{"formula": "Rh2Ta", "sg": "#63", "case": "under biaxial strain of -2.4% in the (010) plane", "xc": "DFT (PBEsol)", "volume [Å³ per atom]": 14}
{"formula": "kesterite AgCuSe4SnZn", "xc": "r2SCAN meta-GGA", "volume [Å³ per atom]": 25}